Computed values

Ba1 Sr1 Zn1 (I4mm, no. 107) by r2SCAN => elastic stiffness C11 36.4 GPa, elastic stiffness C12 8.2 GPa, elastic stiffness C13 7.8 GPa, elastic stiffness C33 27.3 GPa, elastic stiffness C44 9.5 GPa, elastic stiffness C66 13.1 GPa